Simulation summary

Within DFT-LDA, Ga3AlP3As [Pm] is found to have an E_f of -0.41 eV atom⁻¹.

YTi6Sn4 [R-3m] was studied in PET-OMat-S (machine-learned potential), where its E_f equals -0.45 eV atom⁻¹.

Ba2AgCu [R3m] was studied in r2SCAN meta-GGA, where its E_f equals -0.13 eV atom⁻¹.

Within TM, HfPtNiZn [F-43m] (remark: doubtful: it includes the strain energy of another functional's geometry) is found to have an E_f of -0.63 eV atom⁻¹.

Ga5AlN3As3 [P31m] was studied in vdW-DF-cx (remark: doubtful: it includes the strain energy of another functional's geometry), where its E_f equals -0.26 eV atom⁻¹.

In2Ga2Se3Te [Pm] was studied in rSCAN (remark: doubtful: it includes the strain energy of another functional's geometry), where its E_f equals -0.60 eV atom⁻¹.

InGa3BP5 [R3m] was studied in HSE06 hybrid DFT, where its E_f equals -0.26 eV atom⁻¹.

Within SevenNet-l3i5 (machine-learned potential), Ta4MnSi [P4/mcc] is found to have an E_f of -0.31 eV atom⁻¹.

Within r2SCAN+rVV10, Ta3Nb2N5 [P-6m2] is found to have an E_f of -1.41 eV atom⁻¹.

ZrTiS2Se2 [Cm] was studied in vdW-DF-C09 (remark: doubtful: it includes the strain energy of another functional's geometry), where its E_f equals -1.48 eV atom⁻¹.

Within GGA-PBEsol, Mg4Hg6Te3S5Se2 [C2] is found to have an E_f of -0.54 eV atom⁻¹.

Mo2IrNiGe2 [P-4m2] was studied in r2SCAN meta-GGA, where its E_f equals -0.04 eV atom⁻¹.

MoCrAs2P2 [Cm] was studied in rMS-RPBEl (remark: doubtful: it includes the strain energy of another functional's geometry), where its E_f equals -0.28 eV atom⁻¹.

Within DFT-LDA, CsRbAu2S4 [P4/m] (remark: doubtful: it includes the strain energy of another functional's geometry) is found to have an E_f of -0.68 eV atom⁻¹.

Within GGA-PBEsol, Ba8CaSe3Te6 [P31m] is found to have an E_f of -1.83 eV atom⁻¹.

TiAuAl [I4mm] was studied in r2SCAN+rVV10 (remark: doubtful: it includes the strain energy of another functional's geometry), where its E_f equals -0.47 eV atom⁻¹.

HfFeNi4 [R3m] was studied in r2SCAN meta-GGA, where its E_f equals -0.27 eV atom⁻¹.

Hf2TiWNi2Si6 [Cm] was studied in PET-OMat-S (machine-learned potential), where its E_f equals -0.44 eV atom⁻¹.

Within PET-OMat-S+D3(BJ) (machine-learned potential), BiSbSSe2 [P2/m] is found to have an E_f of -0.37 eV atom⁻¹.

In4Al4N2As5P [Cm] was studied in r2SCAN meta-GGA, where its E_f equals -0.41 eV atom⁻¹.

Within DFT-LDA, LiLuF4 [I4_1/a] (remark: doubtful: it includes the strain energy of another functional's geometry) is found to have an E_f of -3.92 eV atom⁻¹.

Within MS1, Mg2ZnHgSe4 [Cm] (remark: doubtful: the cell isn't fully relaxed) is found to have an E_f of -0.89 eV atom⁻¹.

NbVC [C2/m] was studied in GGA-PBEsol, where its E_f equals -0.46 eV atom⁻¹.

In2CoNiSb2 [R3m] was studied in HSE06 hybrid DFT (remark: doubtful: it includes the strain energy of another functional's geometry), where its E_f equals -0.08 eV atom⁻¹.

Within r2SCAN meta-GGA, FeIrPt6 [I4/mmm] is found to have an E_f of -0.15 eV atom⁻¹.

Within HSE06 hybrid DFT, Sc4Pd2Ag [R-3m] (remark: doubtful: it includes the strain energy of another functional's geometry) is found to have an E_f of -0.63 eV atom⁻¹.

Rb2PdH4 [I4/mmm] was studied in SOGGA (remark: doubtful: it includes the strain energy of another functional's geometry), where its E_f equals -0.27 eV atom⁻¹.

Sn2Si5C4Ge3 [Cm] was studied in PET-OMat-S (machine-learned potential), where its E_f equals 0.35 eV atom⁻¹.

Within GGA-PBEsol, Mg12Sc [I4/mmm] is found to have an E_f of 0.05 eV atom⁻¹.

Hf2Te3 [R-3] was studied in PET-OMAD-S (machine-learned potential), where its E_f equals -0.79 eV atom⁻¹.

Within optPBE-vdW, MgSc5Cu3Ni3 [Imm2] (remark: doubtful: it includes the strain energy of another functional's geometry) is found to have an E_f of -0.39 eV atom⁻¹.

Sc3Mn2IrSnGe2 [Amm2] was studied in PET-OMat-S (machine-learned potential), where its E_f equals -0.59 eV atom⁻¹.